DFT results

optB88-vdW//rev-vdW-DF2 predicts that the dissociation SiHCl3* → SiHCl2* + Cl* on the mixed Ru/Si-terminated RuSi(110) surface (CsCl structure) precovered with 16.5 Ru atoms per nm² (0.97 nm² cell) (remark: the same calculation in rev-vdW-DF2 missed its lab check on clean surfaces' barriers; the surface itself rearranges; the program warned about an electronic state; an adsorbed state may be short-lived; the saddle is mainly another motion than the bond's breaking; further bonds break past the saddle) has an ETS − E(separately adsorbed products) of 2.54 eV. RPBE//rev-vdW-DF2 gives SiH3CH3* → SiH2CH3* + H* on δ-Ni2Si(100) (b < a < c), Ni-terminated, 5.7 Cl nm⁻² precoverage (1.05 nm² cell) (remark: the layer rearranges into a higher form than its reference, and a lower one may exist; the saddle is mainly another motion than the bond's breaking) an ETS − E(separately adsorbed products) of 0.57 eV. r2SCAN+rVV10//rev-vdW-DF2 predicts that the reaction HI* → H* + I* on Si-terminated tetragonal MoSi2(112) precovered with 6.5 I per nm² (1.24 nm² cell) (remark: the same calculation in rev-vdW-DF2 missed its lab check on clean surfaces' barriers; the surface itself rearranges; the layer rearranges into a lower form than its reference; the layer rearranges into a higher form than its reference, and a lower one may exist; the layer has a lower arrangement that the search missed) has an ETS − E(separately adsorbed products) of 1.07 eV. optB88-vdW//rev-vdW-DF2 gives the reaction CO2* → CO* + O* on Ir(211) precovered with 9.1 O per nm² (1.09 nm² cell) (remark: the same calculation in rev-vdW-DF2 missed its lab check on clean surfaces' barriers; the layer rearranges into a higher form than its reference, and a lower one may exist; the layer has a lower arrangement that the search missed; the search may have missed a lower arrangement of the layer) an ETS − E(separately adsorbed products) of 0.85 eV. rev-vdW-DF2 predicts that the reaction SiH* → H* + Si* on Si-terminated Mo3Si(110) precovered with 14.8 Si per nm² (1.35 nm² cell) (remark: this method missed its lab check on clean surfaces' barriers; the surface itself rearranges; the layer has a lower arrangement that the search missed) has an ETS − E(separately adsorbed products) of 0.77 eV. rev-vdW-DF2 gives SiH2Cl2* dissociation to SiH2Cl* and Cl* on CH3-precovered (10.3 nm⁻²), Si-terminated C54-TiSi2(111) (1.36 nm² cell) (remark: this method missed its lab check on clean surfaces' barriers; the surface itself rearranges; the layer rearranges into a higher form than its reference, and a lower one may exist; an adsorbed state may be short-lived; the layer has a lower arrangement that the search missed; the layer rearranges into a lower form than its reference; may include a further rebuilding of the surface; the barrier may be too low, as DFT didn't follow the whole path) an ETS − E(separately adsorbed products) of 1.37 eV. RPBE//rev-vdW-DF2 gives the reaction Cu(dmap)2* → Cu(dmap)* + dmap* on Al-terminated θ-CuAl2(001) precovered with 10.9 O per nm² (1.83 nm² cell, dmap: 1-dimethylamino-2-propoxide) (remark: the surface itself rearranges; the layer rearranges into a lower form than its reference; the layer has a lower arrangement that the search missed; the layer rearranges into a higher form than its reference, and a lower one may exist) an ETS − E(separately adsorbed products) of 2.96 eV. r2SCAN+rVV10//rev-vdW-DF2 gives the dissociation of adsorbed SiH3CH3 into adsorbed CH3 and SiH3 on Si-terminated NbSi2(10-12) with 16.9 preadsorbed Nb atoms per nm² (1.53 nm² cell) (remark: the same calculation in rev-vdW-DF2 missed its lab check on clean surfaces' barriers; the surface itself rearranges; the layer rearranges into a lower form than its reference; an adsorbed state may be short-lived; the layer is metastable; only an estimate, as no saddle converged) an ETS − E(separately adsorbed products) of 0.90 eV.